K4Np3TiS8 (R-3m) was studied in r2SCAN+rVV10, where its cell volume per atom equals 25.5 Å³ per atom.